{"formula": "the reaction CH3OH* → CH3* + OH* on Al/Rh-terminated RhAl(110)", "xc": "rev-vdW-DF2", "C-O distance in the transition state (breaking bond) [Å]": 2.04, "magnitude of the transition state's imaginary frequency (rigid slab) [cm-1]": 523, "net Bader charge on the adsorbate in the transition state [e]": -0.47, "zero-point correction to the forward barrier [eV]": -0.16}
{"formula": "HCO* → CH* + O* on Rh(111) already carrying 4.0 × 10¹⁴ CHC/cm²", "case": "slab area 1.01 × 10⁻¹⁴ cm² per cell", "xc": "rev-vdW-DF2", "remark": "the surface itself rearranges; counts from the reactant's rearranged layer", "C-O distance in the transition state (breaking bond) [Å]": 1.71, "magnitude of the transition state's imaginary frequency (rigid slab) [cm-1]": 489, "net Bader charge on the adsorbate in the transition state [e]": -0.76, "zero-point correction to the forward barrier [eV]": -0.06}
{"formula": "surface reaction CH3NC(CH3)(O)NCH3(ads) → Me-amd(ads) + O(ads) on Ru(10-15)", "case": "Me-amd: N,N'-dimethylacetamidinate", "xc": "rev-vdW-DF2", "C-O distance in the transition state (breaking bond) [Å]": 1.94, "magnitude of the transition state's imaginary frequency (rigid slab) [cm-1]": 251, "net Bader charge on the adsorbate in the transition state [e]": -1.16, "zero-point correction to the forward barrier [eV]": -0.05}
{"formula": "bond-breaking step CO2* → CO* + O* on oxygen-precovered molybdenum (110), 6.2 O nm⁻²", "case": "slab area 1.12 × 10⁻¹⁴ cm² per cell", "xc": "rev-vdW-DF2", "remark": "the layer rearranges into a higher form than its reference, and a lower one may exist", "C-O distance in the transition state (breaking bond) [Å]": 1.62, "magnitude of the transition state's imaginary frequency (rigid slab) [cm-1]": 329, "net Bader charge on the adsorbate in the transition state [e]": -1.37, "zero-point correction to the forward barrier [eV]": -0.06}
{"formula": "the reaction COH* → OH* + C* on Si-terminated CoSi2(111)", "xc": "rev-vdW-DF2", "C-O distance in the transition state (breaking bond) [Å]": 1.93, "magnitude of the transition state's imaginary frequency (rigid slab) [cm-1]": 308, "net Bader charge on the adsorbate in the transition state [e]": -1.89, "zero-point correction to the forward barrier [eV]": -0.07}